Simulation summary

## hydroxylated monoclinic HfO2(-111), with 2.3 terminal OH and 2.3 bridging OH per nm², band of the scissor of CH2 bonded to Al and C (2 modes per cell) at the reacting site after the step O-H* + AlEt3 → O-AlEt2* + C2H6, 1.3 nm² cell
PBEsol results
remark: not checked against measurements; the product may have lower forms
IR intensity per cell from the dynamic dipole normal to the surface: 6.0 km/mol